compound & symmetry & method & result \\
\hline
Hf$_{5}$BN$_{4}$ & I4/m, no. 87 & r2SCAN & calculated E$_{g}$ 0.00 eV \\
1L-PbI$_{2}$/1L-MoSi$_{2}$N$_{4}$ & - & r²SCAN+rVV10 & interlayer binding energy 13.1 meV/Å^2; interlayer spacing 3.52 Å; interface dipole energy 0.0489 eV \\